Simulation summary

PBEsol on HSE06 geometries run on AlN, Ti substituting for Al (TiAl), charge 0, spin 1/2, about Cs symmetry, nucleus: Al with 4 N at 1.88 to 1.90 Å, 3.03 Å from the atom with the most spin, mean of 2 alike (remark: the isotropic part lacks core polarization) finished: isotropic ²⁷Al hyperfine coupling a = 21.7 MHz, axial ²⁷Al hyperfine coupling b (A∥ = a + 2b) = 0.66 MHz